Computed values

c-indium(III) oxide, F_i defect, charge 0, spin 1/2, about C1 symmetry, nucleus: In with 6 O at 2.11 to 2.24 Å, 4.64 Å from the atom with the most spin / r²SCAN on HSE06 geometries (remark: the isotropic part lacks core polarization) / isotropic hyperfine coupling constant a_iso for ¹¹⁵In: -29.8 MHz / anisotropic ¹¹⁵In hyperfine interaction constant b (A∥ = a + 2b): 1.67 MHz